Computed values

Compound & Symmetry & Functional & Remark & Energy of mixing from CdO and SrO in the Fm-3m structure [meV/atom] \\
\hline
Sr3CdO4 & Pm-3m & LDA & doubtful: it includes the strain energy of another functional's geometry & 29.12 \\